Simulation summary

Q: What does PBEsol+D3(BJ) give for sodium magnesium selenide (Na2MgSe2) (space group Ibam) (+2.4% uniaxial strain along [001])?
A: The volume per atom is 24.0 Å^3/atom.

Task: estimate the DFT (PBE) result for yttrium gallium nitride (Y2GaN3) (space group I4/mmm).
Answer: volume per atom 13.4 Å^3/atom